DFT results

[SevenNet-0+D3(BJ) (machine-learned potential)] GeO7SiY2 (P43): compression modulus = 141 GPa
[PET-OMAD-S (machine-learned potential)] Hf2ZrTiN4 (P3m1): compression modulus = 248 GPa
[MACE-MPA-0 (machine-learned potential)] Ge2Li9Si (Immm): compression modulus = 29 GPa
[PET-MAD-S 1.6 (machine-learned potential)] AsPSr2Zn (P21/m): compression modulus = 39 GPa
[r2SCAN] Fe4MnNi (Amm2) (remark: doubtful): compression modulus = 157 GPa
[SevenNet-l3i5 (machine-learned potential)] ZnZr5 (P4/mmm): compression modulus = 90 GPa
[PBEsol] Co4ZnGa3 (P4/mmm): compression modulus = 197 GPa
[PET-OMAD-S (machine-learned potential)] Au8Nb (I4/mmm): compression modulus = 166 GPa
[SevenNet-0 (machine-learned potential)] LaNi4Ga6 (P-6m2): compression modulus = 117 GPa
[PBEsol] CuIrNi6Ru8 (C2/m): compression modulus = 285 GPa
[HSE06] Cs2PdH4 (I4/mmm): compression modulus = 12 GPa
[SevenNet-l3i5 (machine-learned potential)] Au3BaIn3 (Pmmn): compression modulus = 53 GPa
[PET-OMat-S (machine-learned potential)] Ga4InN6Y (Cm): compression modulus = 145 GPa
[PET-OMat-S (machine-learned potential)] SnY2Zn (P21/m): compression modulus = 60 GPa
[PBEsol] Fe2NS3 (Pm): compression modulus = 193 GPa
[HSE06] ScAgGa (P-6m2): compression modulus = 90 GPa
[PET-OMat-S (machine-learned potential)] Fe2LaSi (R3m): compression modulus = 85 GPa
[PBEsol] Ir6MnW (P-6m2) (remark: not the ground state): compression modulus = 350 GPa
[PBEsol] MgCdHgZnS4 (I-4): compression modulus = 64 GPa
[r2SCAN] FeNb5 (C2/m): compression modulus = 167 GPa
[PET-OMat-S (machine-learned potential)] NbMo4 (I4/m): compression modulus = 234 GPa
[rVV10] SbTe2Ti2 (R-3m): compression modulus = 42 GPa
[r2SCAN] BaPt2Sn6Sr (Amm2): compression modulus = 69 GPa
[MACE-MPA-0 (machine-learned potential)] Ba5SeS3Te (Imm2): compression modulus = 40 GPa